DFT results

scheelite-type lutetium orthovanadate (I4$_1$/a, No. 88) by BEEF-vdW → formation enthalpy -3.01 eV per atom